* Sc-Ni-Al compound Sc<sub>2</sub>NiAl<sub>3</sub> in P6<sub>3</sub>/mmc, hexagonal: r²SCAN DOS at the Fermi level 0.67 per eV per atom
* Ta-Mn-Pt compound Ta<sub>2</sub>MnPt<sub>9</sub> in P4/mmm, tetragonal: r²SCAN DOS at the Fermi level 0.085 per eV per atom
* Ti<sub>4</sub>CuSi<sub>4</sub> (titanium copper silicide) in C2/m, monoclinic: r²SCAN DOS at the Fermi level 0.45 per eV per atom
* L21 Ru<sub>2</sub>FeSi: r²SCAN DOS at the Fermi level 0.51 per eV per atom
* Ta<sub>3</sub>NiAl<sub>2</sub>N (tantalum nickel aluminum nitride) in Fd-3m, cubic: r²SCAN DOS at the Fermi level 0.42 per eV per atom
* Zr<sub>3</sub>S<sub>4</sub> (zirconium sulfide) in P-1, triclinic: r²SCAN DOS at the Fermi level 0.34 per eV per atom
* ScZrAu2 in Pm: r²SCAN DOS at the Fermi level 0.64 per eV per atom
* V-Ru-Ir compound V<sub>3</sub>RuIr<sub>2</sub> in P4/mmm, tetragonal: r²SCAN DOS at the Fermi level 0.86 per eV per atom
* ullmannite-type PdSbSe: r²SCAN DOS at the Fermi level 0.42 per eV per atom
* PdSbO<sub>4</sub> in Pnc2, orthorhombic: r²SCAN DOS at the Fermi level 0.23 per eV per atom
* Ag4Zn5Ga2 in P2/m: r²SCAN DOS at the Fermi level 0.22 per eV per atom
* MgCu<sub>3</sub>Si<sub>2</sub> (magnesium copper silicide) in Immm, orthorhombic: r²SCAN DOS at the Fermi level 0.27 per eV per atom